Formula, Symmetry, Case, Functional, Remark, Result
TaSTe, #160, -, r2SCAN+rVV10, -, D(E) averaged from about 0.2 eV below to about 0.2 eV above E_F 0.848 states/eV per atom; mean Fermi speed 2.462 10⁵ m/s
Cu4Co3, #166, biaxially strained by +1% in the (0001) plane, DFT-PBEsol, -, D(E) averaged from about 0.2 eV below to about 0.2 eV above E_F 0.948 states/eV per atom; near-E_F spin polarization -63.95 %; largest local spin magnetic moment μ_spin 1.601 μB; elastic strain energy 2.440 meV atom⁻¹; avg. in-plane stress (+ = tension) 3.969 GPa
In3Lu, #221, -, rev-vdW-DF2, doubtful, D(E) averaged from about 0.2 eV below to about 0.2 eV above E_F 0.410 states/eV per atom
CoAgGe2, Pmn21, -, DFT-r2SCAN, -, D(E) averaged from about 0.2 eV below to about 0.2 eV above E_F 0.508 states/eV per atom
NbTiO4, #119, uniaxial [110] strain of -0.8%, TPSS, -, D(E) averaged from about 0.2 eV below to about 0.2 eV above E_F 0.524 states/eV per atom; near-E_F spin polarization 73.92 %; largest local spin magnetic moment μ_spin 0.472 μB
InZn3, #221, -, DFT (LDA), -, D(E) averaged from about 0.2 eV below to about 0.2 eV above E_F 0.275 states/eV per atom; mean Fermi speed 15.92 10⁵ m/s
TaMoW2, F-43m, -, DFT-r2SCAN, -, D(E) averaged from about 0.2 eV below to about 0.2 eV above E_F 0.411 states/eV per atom; mean Fermi speed 7.583 10⁵ m/s
PbBeS2, R-3m, -, DFT-PBE, -, D(E) averaged from about 0.2 eV below to about 0.2 eV above E_F 0.082 states/eV per atom
Al, #225, at 8 GPa, DFT-PBEsol, -, D(E) averaged from about 0.2 eV below to about 0.2 eV above E_F 0.365 states/eV per atom; mean Fermi speed 14.71 10⁵ m/s
Pt3S2Se4, #164, -, rev-vdW-DF2, doubtful, D(E) averaged from about 0.2 eV below to about 0.2 eV above E_F 0.183 states/eV per atom
fluorite-type Ga2Pt, #225, -, DFT (LDA), -, D(E) averaged from about 0.2 eV below to about 0.2 eV above E_F 0.372 states/eV per atom; mean Fermi speed 10.77 10⁵ m/s
MnP-type PtGe, Pnma, -1.2% biaxial strain in the (001) plane, DFT-PBEsol, -, D(E) averaged from about 0.2 eV below to about 0.2 eV above E_F 0.251 states/eV per atom; elastic strain energy 3.501 meV atom⁻¹; avg. in-plane stress (+ = tension) -2.879 GPa